Simulation summary

crystal & functional & remark & Ea relative to separately adsorbed reactants [eV] \\
\hline
surface reaction between WOCl₄* and AlH₂* giving WOCl₃* and AlH₂Cl* on tungsten (110) & rev-vdW-DF2 & this method missed its lab check; close to its periodic image, so may depend on the cell's size; the barrier may be far too high, as the path may not begin at the reactant's lowest pose; only an estimate, as no saddle converged & 0.66 \\